DFT results

Within TPSS, a neutral vacant N site (next to 3 In, 2 Sc and 1 Y) in monoclinic YSc$_{2}$In$_{3}$N$_{6}$ (space group Cm, No. 8) (relative to the pure elements, supercell of 24 atoms) (remark: doubtful: it includes the strain energy of another functional's geometry) is found to have a defect formation energy of 2.37 eV.

Within r²SCAN, a neutral Rh antisite on the Ge site (9-fold site) in hexagonal BaRh$_{6}$Ge$_{4}$ (space group P$\bar{6}$m2, No. 187) (relative to the pure elements, supercell of 33 atoms) is found to have a defect formation energy of 3.94 eV.

A neutral vacant Rh site in tetragonal SrRhGeSi$_{2}$ (space group I4mm, No. 107) (relative to the pure elements, supercell of 25 atoms) was studied in PBEsol, where its defect formation energy equals 3.04 eV.

A neutral vacant Ga site (site 6 of 6) in triclinic InGa$_{6}$P$_{3}$As$_{4}$ (space group P1, No. 1) (relative to the pure elements, supercell of 28 atoms) was studied in r²SCAN, where its defect formation energy equals 4.10 eV.